Simulation summary

Calculations on the reaction PtF6* → PtF5* + F* on Si-terminated PtSi(011) (axes b < a < c) with harmonic transition-state theory on optB88-vdW//rev-vdW-DF2 (remark: the same calculation in rev-vdW-DF2 missed its lab check on barriers; it probably has a faster way to split; further bonds break past the saddle) yield a log10 of the rate constant of the forward reaction in s⁻¹ at 200 °C of 13.0, a log10 of the rate constant of the forward reaction in s⁻¹ at 300 °C of 13.0, a log10 of the rate constant of the forward reaction in s⁻¹ at 400 °C of 13.0, a log10 of the backward rate constant in site⁻¹ s⁻¹ at 300 °C and unit coverages of -9.4 and a reactive sticking coefficient at 300 °C (log10) of 0.0.
With harmonic transition-state theory on optB88-vdW//rev-vdW-DF2, we obtain for the reaction MoCp(CO)2(NO)* → MoCp(CO)2* + NO* on Mo(321) (remark: the same calculation in rev-vdW-DF2 missed its lab check on barriers; it probably has a faster way to split; only an estimate, as no saddle converged) a log10 of the rate constant of the forward reaction in s⁻¹ at 200 °C of 7.9, a log10 of the rate constant of the forward reaction in s⁻¹ at 300 °C of 9.0, a log10 of the rate constant of the forward reaction in s⁻¹ at 400 °C of 9.8, a log10 of the backward rate constant in site⁻¹ s⁻¹ at 300 °C and unit coverages of 7.2 and a reactive sticking coefficient at 300 °C (log10) of 0.0.
With harmonic transition-state theory on RPBE//rev-vdW-DF2, we obtain for the dissociation of adsorbed SiFN(CH3)2 into adsorbed N(CH3)2 and SiF on the Si-terminated NbSi2(10-12) surface (remark: the barrier may be too low, as DFT didn't follow the whole path) a log10 of the rate constant of the forward reaction in s⁻¹ at 200 °C of 10.5, a log10 of the rate constant of the forward reaction in s⁻¹ at 300 °C of 11.0, a log10 of the rate constant of the forward reaction in s⁻¹ at 400 °C of 11.4 and a log10 of the backward rate constant in site⁻¹ s⁻¹ at 300 °C and unit coverages of 7.5.
With harmonic transition-state theory on RPBE//rev-vdW-DF2, we obtain for CH3C(CH2)CH3(a) → CH3C(CH)CH3(a) + H(a) on the Al-terminated (110) face of Al3Ti (remark: the surface itself rearranges; the reactant is unbound in this method, so this means little) a log10 of the rate constant of the forward reaction in s⁻¹ at 200 °C of -3.8, a log10 of the rate constant of the forward reaction in s⁻¹ at 300 °C of -1.2 and a log10 of the rate constant of the forward reaction in s⁻¹ at 400 °C of 0.6.